DFT results

harmonic transition-state theory on RPBE//rev-vdW-DF2 predicts that the reaction Ti(CH3CH(CH3)O)(CH3C(CH3)O)* → Ti(CH3CH(CH3)O)* + CH3C(CH3)O* on Al-terminated Al3Ti(110) (remark: the saddle has no imaginary mode on a rigid slab) has a log10 of the reverse rate coefficient in s⁻¹ per surface site at 300 °C, for unit coverages of the reacting species of 8.5.
r²SCAN gives a fluorine–oxygen defect pair ($\mathrm{F_{i}}$–$\mathrm{O_{i}}$) in c-Si (charge +1, C1 but nearly Cs symmetry, atom: the defect's F, with 2 Si as neighbours) a largest eigenvalue of the on-site force-constant matrix (all other atoms held fixed) of 20.6 eV/Å², an on-site IFC (intermediate axis, other atoms fixed) of 6.41 eV/Å² and an on-site force constant along the softest direction (all other atoms fixed) of 1.51 eV/Å².
r2SCAN+rVV10 gives the band of the O-H stretch of OH bonded to Si (3 modes per cell) at the reacting site before the step O-H* + Si(nPr)(OMe)3 → O-Si(nPr)(OMe)2* + MeOH on α-cristobalite SiO2(101) with 4.9 single silanols per nm² (1.6 nm² cell) (remark: not checked against measurements) an IR intensity per cell with the field normal to the surface of 11 km/mol.
r²SCAN predicts that Al$_3$Sc (L12, Cu3Au structure type), Σ5 (310)[001] symmetric tilt GB, Ru on Al site (X_Al substitutional at the GB, distance to GB plane 2.5 Å, one X atom per 1.06 nm²) (remark: not checked against measurements) has an impurity segregation energy with respect to a substitutional lattice site in bulk Al$_3$Sc (negative if bound) of -1.09 eV.
HSE06 on r2SCAN geometries gives a Ga atom (bonded to 4 O; 2.64 Å from the defect) at an O vacancy (charge +2; the missing O was bonded to 1 Ga and 2 Zn; nearest metals Zn at 1.9 Å, Zn at 2.1 Å, Ga at 2.6 Å, Ga at 3.1 Å and Zn at 3.2 Å) in amorphous In-Ga-Zn-O (In:Ga:Zn = 1:1:2) (remark: such values missed their lab check; a learned potential made the glass) a gallium-71 quadrupolar coupling C_Q of 20.5 MHz.
HSE06 ΔSCF gives an O atom (bonded to 2 Si at 1.58 to 1.62 Å with an angle of 137°; 0.8 Å into the amorphous SiO2 from the interface) in a stack of amorphous Al2O3 on amorphous SiO2 (remark: atoms' shifts narrowly missed their lab check; one small model of the interface; includes this model's interface dipole) a ΔE$_B$(O 1s) referenced to the average line position inside the a-Al$_2$O$_3$ layer of 1.67 eV.
LAK on r2SCAN geometries gives an O atom (bonded to 3 In and 1 Zn; 3.56 Å from the defect) at interstitial H (charge -1; as a hydroxyl; nearest metals In at 2.7 Å, In at 2.8 Å, Ga at 3.2 Å, In at 3.5 Å and Zn at 3.5 Å) in amorphous InGaZnO4 (cooled at 270 K/ps) (remark: such values missed their lab check; a learned potential made the glass; it may ionize in a larger cell; metals trap two of the electrons, and in HSE06 such forms are almost never as stable as charge +1) a nuclear quadrupole coupling constant C_Q of ¹⁷O of -2.03 MHz.
HSE predicts that lanthanum at the aluminum position (LaAl) in α-Al$_2$O$_3$ (charge +2, spin 1, about C1 symmetry, nucleus: Al with 6 O at 1.78 to 2.07 Å, 2.0 Å from the atom with the most spin, mean of 2 alike) (remark: the isotropic part lacks core polarization) has a ²⁷Al Fermi contact coupling A$_{iso}$ of -6.52 MHz and a ²⁷Al dipolar hyperfine coupling b (A$_∥$ = a$_{iso}$ + 2b) of -0.30 MHz.
RPBE//rev-vdW-DF2 predicts that CH$_2$CCHCH on Ru(10-15) (remark: the same calculation in rev-vdW-DF2 missed its lab check) has a formation energy relative to CH$_4$(g) and H$_2$(g) of 4.46 eV.
ωB97M-V//ωB97X-D3(BJ) predicts that the gas-phase ion-pair formation e⁻ + SnMe3(NHMe) → SnMe2(NHMe)⁺ + CH3⁻ + e⁻ (remark: not checked against measurements) has a thermochemical threshold E$_{th}$(0 K) of 8.86 eV.
RPBE//r2SCAN+rVV10 gives initially bare Si0.5Ge0.5(100), with buckled dimers (p(2×2)), after adsorbing 8.2 Br per nm² (lateral cell area of 1.23 nm²) (remark: a rebuilt layer, which a real surface needn't reach; one random arrangement of the alloy; r2SCAN+rVV10 missed its lab check on level shifts) a ΔE$_{vac}$ vs. the unmodified surface (referenced to the potential deep in the slab) of 0.74 eV.
r2SCAN+rVV10//rev-vdW-DF2 gives CH$_2$CHNH$_2$* on Si-terminated NiSi$_2$(111) (remark: the same calculation in rev-vdW-DF2 missed its lab check on binding energies) a Gibbs adsorption energy within the harmonic approximation at 200 °C and 10 Pa of 0.20 eV, a Gibbs adsorption energy within the harmonic approximation at 300 °C and 10 Pa of 0.49 eV and a Gibbs adsorption energy within the harmonic approximation at 400 °C and 10 Pa of 0.79 eV.
HSE predicts that a Si dangling bond (backed by one Ge, one O and one Si) near the interface of HfO2/SiO2 on Si0.5Ge0.5(001) strained to Si (0.4 Å into the Si0.5Ge0.5 from interface 4, the lower (001) face of Si0.5Ge0.5 against SiO2, total charge 0, reaction: Si• + H2 → Si-H + H) (remark: one path at one site in one model; the released atom ends up bonded, not free; this method missed its lab check) has a forward energy barrier of 1.00 eV.
harmonic transition-state theory on rev-vdW-DF2 predicts that Si$_2$H$_6$(a) → SiH$_3$SiH$_2$(a) + H(a) on the Si-terminated (10-12) face of TaSi$_2$ (remark: this method missed its lab check on barriers; an adsorbate has partly split; it probably has a faster way to split; the saddle is mainly another motion than the bond's breaking; further bonds break past the saddle) has a log₁₀ of the forward rate constant k$_f$ (s⁻¹) at 200 °C of 12.3, a log₁₀ of the forward rate constant k$_f$ (s⁻¹) at 300 °C of 12.5 and a log₁₀ of the forward rate constant k$_f$ (s⁻¹) at 400 °C of 12.7.
HSE06 ΔSCF on r2SCAN geometries gives an O atom (of a hydroxyl; neighbours Zn at 2.02 Å (which has 4 O), Ga at 2.03 Å (5 O), In at 2.30 Å (6 O); H at 0.971 Å; 0.97 Å from the defect) at interstitial H (charge +1; as a hydroxyl; nearest metals Ga at 2.4 Å, In at 2.5 Å, Ga at 2.5 Å, Zn at 2.6 Å and Ga at 2.9 Å) in amorphous In-Ga-Zn-O (In:Ga:Zn = 2:2:1) (remark: a learned potential made the glass; without the cell's charged background, about 0.2 eV higher per unit of positive charge) an O 1s core-level shift (CLS) from the mean O binding energy in the pristine film of 1.84 eV.
r²SCAN gives an O atom (neighbours Ga at 1.82 Å (which has 3 O), Ga at 1.91 Å (5 O), Zn at 1.94 Å (4 O); 3.12 Å from the defect) at an O vacancy (charge +1; the missing O was bonded to 1 In, 1 Ga and 1 Zn; nearest metals Ga at 1.9 Å, Zn at 2.3 Å, In at 2.5 Å, Ga at 3.2 Å and Zn at 3.2 Å) in amorphous In-Ga-Zn-O (In:Ga:Zn = 1:2:1) (remark: not checked against measurements; a learned potential made the glass; this form is never the stable one in HSE06) a ¹⁷O isotropic hyperfine coupling constant of -65.9 MHz, a principal value of A(¹⁷O) with the smallest magnitude of -57.7 MHz, an oxygen-17 principal hyperfine parameter A of intermediate magnitude of -58.0 MHz and a largest-magnitude ¹⁷O A-tensor principal component of -82.1 MHz.